Computed values

According to MS-B86bl, ordered GaTe0.5S0.5 (P3m1) (P3m1 ordering, 33% unlike pairs) (remark: doubtful: it includes the strain energy of another functional's geometry) has an energy relative to the ordered P63mc structure of 0.094 meV atom⁻¹.
At the GFN1-xTB (tight binding) level, ordered GaSb0.25As0.75 (Pm) shows an energy relative to the ordered P63mc structure of 2.395 meV atom⁻¹.